We ran BEEF-vdW on NTiV [P4/nmm] and found that its calculated band gap is 0.0 eV. When the neutral point defect Nb(Zr) (4-fold site) in LaNbO8Zr2 [I-4] (24-atom cell) is calculated with r2SCAN meta-GGA, the mean outward shift of the defect site's first shell of neighbours is -0.160 Å and the largest shift of a host atom is 0.222 Å. When vanadium tetraphosphide [C2/m] is calculated with r²SCAN+rVV10 (remark: doubtful: it includes the strain energy of another functional's geometry), the formation energy is -0.4 eV per atom. We ran DFT (PBEsol) on the point defect Nb(Cr) in Ag2Cr2S6Sb [C2/m] (1 in 6) and found that its net spin moment of the cell is 14 μB and its largest spin moment on one atom is 2.577 μB. We ran DFT (PBEsol) on the point defect Al(C) in Ba3C3N3Rh [P63/m] (1 in 12) (remark: doubtful: the moment doesn't fit the electron count, so bands are partly filled on this k-mesh) and found that its calculated widest gap near the Fermi level is 0.502 eV and its calculated gap between filled and empty levels is 0.000 eV. We ran SevenNet-0 (machine-learned potential) on the point defect Na(Sr) in orthorhombic CuO2Sr (1 in 8) and found that its substitution energy is 2.8 eV. We ran r2SCAN meta-GGA on Ba2S3Y [P-3m1] and found that its density of states within about 0.2 eV of the Fermi level is 0.300 states/eV per atom. We ran r2SCAN meta-GGA on Al2AuTi [P4/mmm] and found that its lattice constant a is 4.050 Å, its lattice constant c is 3.828 Å, its density is 7.901 g/cm³, its mean distance to the nearest neighbour is 2.786 Å and its mean distance from Al to its 12 nearest neighbours is 2.812 Å. When Cu5Zn6 [Immm] is calculated with DFT (PBEsol), the density of states within about 0.4 eV of the Fermi level is 0.271 states/eV per atom. When a neutral Sn-on-Au antisite (4-fold site) in BaAu2AlSn [P4/nmm] (30-atom cell, from the pure elements) is calculated with r²SCAN+D3(BJ)-ATM, the formation energy is 0.5 eV. When the (001) surface of PbAl2TiO6 [C2/c] (8.3 Å film) is calculated with MACE-MPA-0 (machine-learned potential), the surface energy is 0.8 J/m². We ran HSE06 hybrid DFT on the (101) surface of Au2NbZn3 [P4/mmm] (11.1 Å film) and found that its density of states within about 0.2 eV of the Fermi level is 0.410 states/eV per atom. We ran BLYP on the (110) surface of ScFeIrRh [F-43m] (6.5 Å film) and found that its work function is 3.5 eV. We ran HSE06 hybrid DFT on the (110) surface of AuPt3 [Pmmm] (6.9 Å film) (remark: doubtful) and found that its density of states within about 0.2 eV of the Fermi level is 0.740 states/eV per atom. We ran HSE06 hybrid DFT on rock-salt ScS [Fm-3m] and found that its density of states within about 0.4 eV of the Fermi level is 0.444 states/eV per atom. We ran r²SCAN+D3(BJ) on a neutral C vacancy (site 2 of 2) in Hf8C3N3S2 [P-3m1] (48-atom cell) and found that its density of states within about 0.4 eV of the Fermi level is 0.261 states/eV per atom. We ran DFT (PBEsol) on PtRu5 [P-6m2] (remark: without LO-TO splitting) and found that its highest zone-center phonon is 270 cm⁻¹. We ran DFT (PBEsol) on the point defect Ir(Si) in hexagonal pentatitanium trisilicide (1 in 12) and found that its density of states within about 0.4 eV of the Fermi level is 0.788 states/eV per atom. When the point defect As(Ge) in BiGaGe2 [I-42d] (1 in 16) is calculated with DFT (PBEsol), the substitution energy is 0.0 eV. When the point defect Sn(Cu) in stannite CdCu2SiTe4 [I-42m] (1 in 8) is calculated with r2SCAN meta-GGA, the calculated gap between filled and empty levels is 0.000 eV. We ran DFT (PBEsol) on the (110) surface of Sb2Sr [P21/m] (9.5 Å film) and found that its surface energy is 0.6 J/m². When a (010) thin film of ferrous pyrophosphate (about 12 Å thick, with Sn for the outermost Fe) is calculated with HISS (remark: doubtful), the electron affinity is 1.9 eV. We ran HSE06 hybrid DFT on the (110) surface of Ag3Ga2Sr [C2/m] (8.2 Å film) and found that its work function is 3.2 eV. When HfN3Zr2 [P21/m] is calculated with rev-vdW-DF2 (remark: doubtful: it includes the strain energy of another functional's geometry), the formation energy is -2.0 eV per atom.